Calculated properties

InGaZnO4 quenched into the amorphous state at 270 K ps⁻¹, In atom (neighbours O at 2.09, 2.12, 2.20, 2.20, 2.27 and 2.29 Å; nearest metal Ga at 3.05 Å; 3.47 Å from the defect) at an O vacancy holding one H (charge 0; as H on metal; the missing O was bonded to 1 In, 1 Ga and 2 Zn; nearest metals Ga at 1.9 Å, Zn at 2.4 Å, Zn at 2.5 Å, In at 2.9 Å and Ga at 3.4 Å); r2SCAN (remark: a learned potential made the glass; this form is never the stable one in HSE06); integrated s spin density within the atom's PAW sphere 0.003 electrons; atomic p spin population (PAW sphere) 0.003 electrons; local d spin magnetization in the PAW sphere 0.001 electrons